First-principles data

Within DFT (PBEsol), FeTlO3 (R-3) (remark: not the ground state) is found to have a formation energy per atom of -1.06 eV per atom.
ordered Sn0.25Si0.75 (Cm, No. 8) was studied in r2SCAN meta-GGA, where its formation energy per atom equals 0.21 eV per atom.
Within DFT (PBEsol), CuCo4 (P-6m2, No. 187) is found to have a formation energy per atom of 0.05 eV per atom.
Within DFT (PBEsol), CdCa2AsSb (Cmc21, No. 36) is found to have a formation energy per atom of -0.88 eV per atom.
Sr3MgC8 (Cm) was studied in BEEF-vdW (remark: doubtful: it includes the strain energy of another functional's geometry), where its formation energy per atom equals -0.06 eV per atom.
A freestanding sheet of Pt3V2Se5Te5 (Cm, No. 8) (1 layer) was studied in r2SCAN+rVV10 (remark: doubtful: it includes the strain energy of another functional's geometry), where its formation energy per atom equals -0.41 eV per atom.
Within rSCAN, Ir2LaGe (I41/amd, No. 141) (remark: doubtful: it includes the strain energy of another functional's geometry) is found to have a formation energy per atom of -0.88 eV per atom.
In2Pd4La (I4/mmm, No. 139) was studied in DFT (PBEsol), where its formation energy per atom equals -0.69 eV per atom.
Within DFT (PBEsol), Ga3Co2V (P4/mmm, No. 123) is found to have a formation energy per atom of -0.28 eV per atom.
ordered NbMnNiAl0.75Ga0.25 (P-43m, No. 215) was studied in r2SCAN meta-GGA, where its formation energy per atom equals -0.20 eV per atom.
AlGa3Sc2N6 (C2/m, No. 12) was studied in MACE-MPA-0 (machine-learned potential), where its formation energy per atom equals -0.86 eV per atom.
Within r2SCAN meta-GGA, W3TaN4 (C2, No. 5) is found to have a formation energy per atom of -0.49 eV per atom.